Computed values

crystal	symmetry	system	method	remark	result
CuAl₂ intermetallic	I4/mcm	S diffusing interstitially, ∥ [001], fastest axis	r2SCAN+rVV10 + harmonic transition-state theory on rescaled r2SCAN geometries and vibrations	not checked against measurements; most of the impurity would be trapped at vacancies, so a measured diffusivity would be lower	log10 of the diffusion coefficient in m²/s at 100 °C -22.9; log10 of the diffusion coefficient in m²/s at 400 °C -15.3; log10 of the diffusion coefficient in m²/s at 800 °C -11.8; effective activation energy of diffusivity, −kB d(ln D)/d(1/T), at 400 °C 1.26 eV; common logarithm of the diffusion frequency factor D₀ in m²/s at 400 °C -5.9
Zn/Ta co-substituted wurtzite GaN with cation-site fractions of 33.3% Zn and 16.7% Ta	-	cell relaxed to zero stress, single Ga₂₄Zn₁₆Ta₈N₄₈ SQS, all units switched together via the layered hexagonal phase	r2SCAN+rVV10	-	transition-state cell volume normalised by the number of cation sites 23.15 Å^3; axial ratio c/a at the transition state 1.384; computed bandgap energy (at the transition state) 1.92 eV
amorphous Ga₂O₃	-	O atom (bonded to 3 Ga; 3.53 Å from the defect) at an O vacancy (charge +2; the missing O was bonded to 3 Ga; nearest metals Ga at 2.3 Å, Ga at 2.4 Å, Ga at 2.7 Å, Ga at 3.0 Å and Ga at 3.3 Å)	LAK on r2SCAN geometries	such values missed their lab check; a learned potential made the glass	C_Q(¹⁷O) 5.57 MHz
gas-phase reaction SeCl2 + H2O → SeCl(OH) + HCl	-	-	transition-state theory on PBE0-D3(BJ)	not checked against measurements; the barrier from the reactants' complex may be much higher	base-10 logarithm of the per-molecule reaction rate in s⁻¹ at 200 °C and p(co-reactant) = 100 Pa -5.9; base-10 logarithm of the per-molecule reaction rate in s⁻¹ at 300 °C and p(co-reactant) = 100 Pa -4.4; base-10 logarithm of the per-molecule reaction rate in s⁻¹ at 400 °C and p(co-reactant) = 100 Pa -3.4
O(2×2)/Ru(0001) surface with hcp-site O at 1/4 ML coverage	-	Cl atom (in a molecule with no bond to the surface; bonded to 2 F) of intact adsorbed ClF3, surface coverage 0.99 nm⁻²	r2SCAN+rVV10	partly dissociated, with a bond stretched by over 18%; at best metastable, as a reacted form is lower	distance from Cl to its nearest bonded F neighbour 1.67 Å; longest Cl-F bond distance 1.70 Å; z − z(top heavy atom of the adsorbate-free surface) 1.9 Å
dissociation of adsorbed SiI₃N(CH₃)₂ into adsorbed N(CH₃)₂ and SiI₃ on Si-terminated ZrSi₂(021) (lattice parameters c < a < b)	-	-	harmonic transition-state theory on rev-vdW-DF2	this method missed its lab check on barriers; the path may rise further; only an estimate, as no saddle converged	decadic logarithm of the forward rate coefficient in s⁻¹ at 200 °C 11.4; decadic logarithm of the forward rate coefficient in s⁻¹ at 300 °C 11.5; decadic logarithm of the forward rate coefficient in s⁻¹ at 400 °C 11.6; log10(k_rev/s⁻¹) at 300 °C, per site at unit coverages 0.0; log10 of the reaction probability per incident gas molecule at 300 °C 0.0
gaseous GeI2	-	name: diiodogermylene	ωB97M-V//ωB97X-D3(BJ)	not checked against measurements; probably a little low, as the bonds to iodine come out too short	vertical electron affinity 1.62 eV; vertical detachment energy (VDE) of the anion 1.97 eV
HfZrO4	P-1	Ge on Zr's site, an ordered alloy	HSE	-	Ge–O nearest-neighbour bond length for charge +2 1.83 Å; Δr(Ge) from the lattice site, q = +2 0.46 Å; Ge–O nearest-neighbour bond length for charge 0 1.86 Å; Δr(Ge) from the lattice site, q = 0 0.21 Å; Ge–O nearest-neighbour bond length for charge -2 1.95 Å; Δr(Ge) from the lattice site, q = -2 0.27 Å
vacuum-separated HfO₂ (110) slab containing 7 cation layers and constructed from the monoclinic structure (space group P21/c)	-	adsorbate-free	PBEsol on r2SCAN+rVV10 geometries	not checked against measurements	surface energy per unit area (mean of both faces) 1.73 J m⁻²; ΔE vs. bulk monoclinic (P21/c) 582.5 meV per cation; magnitude of the vacuum-level step across the film 0.07 eV
interstitial Ru atom in Si-rich hydrogenated amorphous silicon nitride (a-SiN:H) containing 13 at.% H	-	lowest-energy site per supercell, averaged over supercells	DD-PBE0 on r2SCAN geometries	not checked against measurements; the glass is a bond-switching model; a charge between them is left out, as it didn't stay on the guest	(+4/+2) defect level above the top of the valence band 0.16 eV
polar orthorhombic (Pca21) Hf0.5Zr0.5O2 with Ba on 6.25% of the cation sites and compensating vacancies on 3.12% of the O sites	-	(001) film at -2% biaxial strain, one quasi-random Hf15Zr15Ba2O62 cell, single domain, axis 1 the long one and 3 along the polarization as counted from fluorite	DFT-LDA	not checked against measurements; functionals disagree widely	piezoelectric tensor element e33 -1.35 C/m2
aqueous species Co(NH₃)₂(H₂O)₄²⁺	-	oct., spin mult. 4	B3LYP-D4/C-PCM with no outer waters	-	max. harmonic vib. freq. 3830 cm^-1
the gas-phase reaction InMe3 → InMe2 + Me	-	-	ωB97M(2)//PBE0-D3(BJ)	not checked against measurements	bond dissociation enthalpy, ΔH_298 270.3 kJ/mol
CoH(PF₃) on Si-terminated CoSi₂(111)	-	-	rev-vdW-DF2	-	nearest-neighbour Co_ads–Si_surf distance 2.32 Å; shortest bond from adsorbate Co to surface Co 2.52 Å; nearest-neighbour H_ads–Co_surf distance 1.70 Å; intramolecular Co–P bond length of the adsorbed species 2.06 Å; intramolecular F–P bond length of the adsorbed species 1.58 Å; intramolecular Co–H bond length of the adsorbed species 1.62 Å
PtAl intermetallic	P2₁3	free-standing 1.46 nm thick (100) film, 12 atomic layers, both surfaces Al/Pt-terminated and cut 0.92 Å above the next Al/Pt plane, T = 300 K, transport along the lower-conductivity in-plane <100> direction	PBEsol + non-self-consistent spin-orbit coupling on rescaled r2SCAN geometries	not checked against measurements	ballistic-limit G/W (chemical potential shift Δμ = -0.2 eV) 4.09 G₀/nm; ballistic-limit G/W (chemical potential shift Δμ = -0.1 eV) 4.54 G₀/nm; ballistic-limit G/W (chemical potential shift Δμ = +0.1 eV) 4.75 G₀/nm; ballistic-limit G/W (chemical potential shift Δμ = +0.2 eV) 5.36 G₀/nm
Ge–Si bond cleavage in Ge(GeH₃)₂(OH)-SiH₃ (a cluster model of SiGe) by HF₂⁻ in aqueous solution	-	3 more waters included explicitly, 1 mol dm⁻³ etchant, proceeds directly with no adduct	ωB97M-V/SMD//B3LYP-D4	this method missed its lab check; ωB97M-V's barriers for Ge and SiGe are far above those from measured etch rates	ΔG‡ component at 25 °C from the electronic energy in vacuum -7.8 kJ/mol; continuum solvation contribution to the Gibbs energy of activation at 25 °C 88.3 kJ/mol; ΔZPVE term in ΔG‡ (25 °C) 6.7 kJ/mol; ΔH‡_thermal (25 °C, excl. ZPE) -1.6 kJ/mol; entropic component of the activation free energy (−TΔS, 25 °C) 59.7 kJ/mol
4H-CSi	-	Va_Si-O_C pair, 4H polytype, charge -1, spin 1/2, on the hexagonal site of C and the quasi-cubic site of Si, about C1 symmetry, nucleus: Si with 4 C at 1.83 to 1.91 Å, 1.83 Å from the atom with the most spin	PBEsol on HSE06 geometries	-	net spin within the atom's Voronoi cell 0.007 electrons
the gas-phase abstraction RuF5 + H → RuF4 + HF	-	-	transition-state theory with Eckart tunneling on CCSD(T)//ωB97X-D3(BJ)	not checked against measurements; overstated, as the saddle lies below the reactants; its basis overbinds saddles with such heavy atoms, so the barrier is probably too low	log₁₀[k∞(100 °C)/(cm³ molec⁻¹ s⁻¹)] -8.7; log₁₀[k∞(200 °C)/(cm³ molec⁻¹ s⁻¹)] -8.8; log₁₀[k∞(300 °C)/(cm³ molec⁻¹ s⁻¹)] -9.0; log₁₀[k∞(400 °C)/(cm³ molec⁻¹ s⁻¹)] -9.1
InGaZnO₄ (amorphous, low density, 5.53 g/cm³)	-	O atom (bonded to 1 Ga and 2 Zn; 2.67 Å from the defect) at an O vacancy (charge 0; the missing O was bonded to 1 In, 1 Ga and 1 Zn; nearest metals Zn at 1.4 Å, Ga at 1.7 Å, In at 1.9 Å, Zn at 2.8 Å and Zn at 3.4 Å)	LAK on r2SCAN geometries	such values missed their lab check; a learned potential made the glass	C_Q(¹⁷O) 5.10 MHz
amorphous oxide with a metal composition of In:Ga:Zn = 2:2:1	-	In atom (bonded to 5 O and 1 H; to 5 O without the defect; 1.90 Å from the defect) at interstitial H (charge -1; as H on metal; nearest metals In at 1.8 Å, In at 1.9 Å, Ga at 2.7 Å, Ga at 3.2 Å and In at 3.4 Å)	r²SCAN	not checked against measurements; a learned potential made the glass; usually not the lowest form at this charge; without the cell's charged background, about 0.2 eV higher per unit of positive charge; with the core hole its sign may differ	initial-state indium 1s core-electron binding energy minus its mean value in the film without defects -0.02 eV; In 1s binding energy shift in the initial-state approximation, relative to the same atom without the defect -0.37 eV
host-network oxygen near the interface of a-InGaZnO₄ covered by a-Al₂O₃	-	1.6 Å into the amorphous InGaZnO4 from interface 2, total charge +1, reaction: O-H → H on another O, sought towards the channel's middle	HISS	one path at one site in one model; an end point may not be fully relaxed; may include a change elsewhere in the stack; the products have a lower arrangement; not checked against measurements	reverse barrier 0.53 eV
bare Cu(111) following hydrogen adsorption, 4.6 × 10¹⁴ cm⁻² H added	-	surface area of 0.66 nm² per cell	rev-vdW-DF2//r2SCAN+rVV10	r2SCAN+rVV10 missed its lab check on level shifts	work function 5.04 eV; ΔΦ relative to the unmodified surface -0.02 eV
H_ad–Mn_W complex, free-standing 2H-phase WS₂ single layer	-	-	HSE	a hybrid suits the metal reservoir poorly; a lower bound, as the guest's own compounds aren't counted; not checked against measurements	formation energy when neutral (W-rich, with Mn from α-Mn and H from H2 gas) 2.89 eV; formation energy when neutral (S-rich, with Mn from α-Mn and H from H2 gas) 0.15 eV
wurtzite CdSe	P6₃mc	point defect Sb_Se	r2SCAN+rVV10	-	QTAIM charge of the Sb atom with the defect in the +3 charge state 0.51 e; QTAIM charge of the Sb atom with the defect in the +1 charge state -0.20 e; QTAIM charge of the Sb atom with the defect in the -1 charge state -0.52 e